First-principles data

r2SCAN meta-GGA gives ordered Hf0.25Zr0.75Sb (P3m1) an average interband ε₂ between 800 and 2500 nm of 35.
r2SCAN meta-GGA predicts that ordered Hf3In0.25Al0.75 (P4/mmm) has an average interband ε₂ between 800 and 2500 nm of 49.
r2SCAN meta-GGA gives AlFe (P4/mmm) an average interband ε₂ between 800 and 2500 nm of 25.
r2SCAN meta-GGA gives C2Mn3 (R-3c) an average interband ε₂ between 800 and 2500 nm of 29.
r2SCAN meta-GGA gives Cu2TiSn (Pmmn) an average interband ε₂ between 800 and 2500 nm of 32.
r2SCAN meta-GGA predicts that Al4BaPd (Pmma) has an average interband ε₂ between 800 and 2500 nm of 32.
r2SCAN meta-GGA gives GeRhZn2 (P63/mmc) an average interband ε₂ between 800 and 2500 nm of 12.
r2SCAN meta-GGA predicts that Ni4Sc2Si4Y (Immm) has an average interband ε₂ between 800 and 2500 nm of 20.
r2SCAN meta-GGA predicts that AuNiPt4 (P4/mmm) has an average interband ε₂ between 800 and 2500 nm of 57.
r2SCAN meta-GGA gives C2NbY (Pnma) an average interband ε₂ between 800 and 2500 nm of 20.
r2SCAN meta-GGA predicts that Hf2Pt3 (Cmcm) has an average interband ε₂ between 800 and 2500 nm of 22.
r2SCAN meta-GGA predicts that La2Au4GeSi3 (P-4m2) has an average interband ε₂ between 800 and 2500 nm of 31.
r2SCAN meta-GGA predicts that LaMgPt2Si2 (P-3m1) has an average interband ε₂ between 800 and 2500 nm of 22.
r2SCAN meta-GGA predicts that Ti6WGa5 (C2/m) has an average interband ε₂ between 800 and 2500 nm of 37.
r2SCAN meta-GGA predicts that Pd5BiSb (P4/mmm) has an average interband ε₂ between 800 and 2500 nm of 29.
r2SCAN meta-GGA gives Sc4Ni3Pt2 (C2/m) an average interband ε₂ between 800 and 2500 nm of 34.
r2SCAN meta-GGA gives SbSiZr (P4/nmm) an average interband ε₂ between 800 and 2500 nm of 13.
r2SCAN meta-GGA predicts that Rh5BeGa4 (P4/mmm) has an average interband ε₂ between 800 and 2500 nm of 18.
r2SCAN meta-GGA gives Y2NiSb2 (P63/mmc) an average interband ε₂ between 800 and 2500 nm of 18.
r2SCAN meta-GGA predicts that ScSnZr (P4/nmm) has an average interband ε₂ between 800 and 2500 nm of 26.
r2SCAN meta-GGA gives La3Pt4Sb4 (Immm) an average interband ε₂ between 800 and 2500 nm of 27.
r2SCAN meta-GGA gives PdPt4Au (P4/mmm) an average interband ε₂ between 800 and 2500 nm of 60.
r2SCAN meta-GGA gives PdSi3Y (I4mm) an average interband ε₂ between 800 and 2500 nm of 33.
r2SCAN meta-GGA predicts that HfTi4Ru (C2/m) has an average interband ε₂ between 800 and 2500 nm of 38.
r2SCAN meta-GGA gives Pd5AuSi (P4/mmm) an average interband ε₂ between 800 and 2500 nm of 29.
r2SCAN meta-GGA gives La3Pt8Ge (R3m) an average interband ε₂ between 800 and 2500 nm of 37.
r2SCAN meta-GGA predicts that BiCaPd14 (P4/mmm) has an average interband ε₂ between 800 and 2500 nm of 55.
r2SCAN meta-GGA predicts that Ge3Pt2 (R-3c) has an average interband ε₂ between 800 and 2500 nm of 45.
r2SCAN meta-GGA predicts that AgCTi2Zr (P4/mmm) has an average interband ε₂ between 800 and 2500 nm of 21.
r2SCAN meta-GGA predicts that Ho2CdGe2 (P4/mbm) has an average interband ε₂ between 800 and 2500 nm of 20.
r2SCAN meta-GGA predicts that PdPtAl3 (P3m1) has an average interband ε₂ between 800 and 2500 nm of 13.
r2SCAN meta-GGA gives IrRuScSi2 (I-4m2) an average interband ε₂ between 800 and 2500 nm of 20.